First-principles data

formula; method; remark; E_step − E_terrace (adatom at the lower step edge) [eV]
a single Mn adatom at a close-packed step of Cu(100); RPBE; -; -0.430
a single Ir adatom at a B step (with a triangular microfacet), with Ag in every second site of its edge, of Ir(111); RPBE; "the adatom is metastable, as it's lower once it enters or rearranges the surface; the added element's arrangement is assumed"; -0.745